Compound, Space group, Case, Theory, Remark, Result
Co4WTa, "P-6m2, #187", -, DFT (PBEsol), -, density of states N(E) averaged over approximately EF ± 0.4 eV 1.464 states/eV per atom
CoAuIn2, Cmmm, +3% biaxial strain in the (100) plane, DFT (PBE), "doubtful: the average over energy may be far from the value at the Fermi level itself, and can even change the other way", density of states N(E) averaged over approximately EF ± 0.4 eV 0.663 states/eV per atom; spin polarization P close to the Fermi level -42.44 %